compound & symmetry & theory & calculated band gap E$_g$ [eV] \\
\hline
BaAgCuTe2 & P3m1 & HSE06+D3 & 1.77 \\